- InGa2SnS6 [C2/c, no. 15]: r2SCAN In 5s partial density of states at the Fermi level per eV per In atom 0.021, In 5p partial density of states at the Fermi level per eV per In atom 0.010, Ga 4s partial density of states at the Fermi level per eV per Ga atom 0.012, Ga 4p partial density of states at the Fermi level per eV per Ga atom 0.056, Sn 5s partial density of states at the Fermi level per eV per Sn atom 0.67, Sn 5p partial density of states at the Fermi level per eV per Sn atom 0.042
- Nb5Pt [Cmmm, no. 65]: r2SCAN C44 65.6 GPa, C55 51.3 GPa, C66 98.7 GPa
- LaPS4 [P2_1/m, no. 11]: r2SCAN+rVV10 me* 0.70 mₑ
- Hf2MnRh [Fm-3m]: r2SCAN ε′(633 nm) 4.3, imaginary relative permittivity (2nk) at 633 nm 25
- NdRh2Si2 [I4/mmm, no. 139]: r2SCAN (remark: metallic, and in good metals electrons carry most of the heat) bulk/shear modulus ratio 1.64, longitudinal sound velocity 5.87 km/s, transverse elastic wave velocity vt 3.40 km/s, Debye velocity 3.78 km/s, Debye temperature 438 K, κ_min 1.1 W/m-K
- Ti4NbRu5 [P4/mmm, no. 123]: r2SCAN V/N 14.7 A^3/atom
- La2Rh2Au3 [C2/m, no. 12]: r2SCAN La 5d partial density of states at the Fermi level per eV per La atom 0.44, La 4f partial density of states at the Fermi level per eV per La atom 0.047, Rh 4d partial density of states at the Fermi level per eV per Rh atom 0.41, Au 5d partial density of states at the Fermi level per eV per Au atom 0.062
- TlTbTe2 [R-3m, no. 166]: r2SCAN+rVV10 (remark: 4f levels left out) formation energy relative to the convex hull 0.0 meV atom⁻¹, ρ 7.52 g/cm^3, ΔEf with SOC -1.205 eV atom⁻¹; vs measured: density = 7.31 g/cm³ (α-NaFeO2 type, X-ray density)